Calculated properties

wurtzite AlN (P6_3mc, hexagonal), Ti–H complex (Ti_Al–H_i), charge -1, spin 1/2, about Cs symmetry, nucleus: N with 3 Al at 1.85 to 1.87 Å and 1 Ti at 2.09 Å, 2.09 Å from the atom with the most spin / HSE06 / isotropic part of the nitrogen-14 hyperfine tensor -2.66 MHz / ¹⁴N anisotropic hyperfine constant b (A∥ = a + 2b) 1.02 MHz / quadrupolar coupling constant CQ for nitrogen-14 0.62 MHz / nuclear quadrupole coupling asymmetry η 0.24 / N↑ − N↓ in the atom's Voronoi cell 0.020 electrons / site-projected net spin of s character (PAW sphere) -0.001 electrons